DFT results

| Crystal | Method | Shortest bond from adsorbate Cl to surface Rh [Å] | Shortest bond from adsorbate B to surface Rh [Å] | Shortest bond from adsorbate H to surface Rh [Å] | Cl-B bond length within the adsorbate [Å] | B-H bond length within the adsorbate [Å] |
|---|---|---|---|---|---|---|
| BHCl2/Rh(111) | rev-vdW-DF2 | 2.47 | 2.12 | 1.69 | 1.89 | 1.40 |